[HSE06 + SOC] PtCoCuS₄ (Imma): thermopower S (undoped, T = 600 K) = -583 μV K⁻¹, thermopower S (undoped, T = 900 K) = -391 μV K⁻¹
[HSE06 + SOC] HfBaOS₂ (P4/mmm): undoped conductivity σ divided by scattering time τ at 900 K = 2.5e-05 ×10¹⁸ per Ω m s
[r2SCAN meta-GGA] ZnₓRu₁₋ₓSe (x = 0.933) (F4̄3m), chemically disordered alloy: average magnitude of the local Ru spin moment (atomic spheres) = 1.22 Bohr magnetons
[r2SCAN meta-GGA] In₃Au₂RhGd₃ (P6̄2m): EFG Vzz (Au) = 29.5 ×10²¹ V/m², Au quadrupolar asymmetry parameter ηQ = 0.07, magnitude of the Au quadrupole coupling constant = 390 MHz, highest Au NQR frequency = 195 MHz